PBE0@PBE run on ZrSiC2 in No. 186, (10-10) surface, 14.2 Å thick finished: computed minimum direct band gap = 1.366 eV
PBE run on Pb2SSe in R-3m finished: E_form = -0.6 eV/atom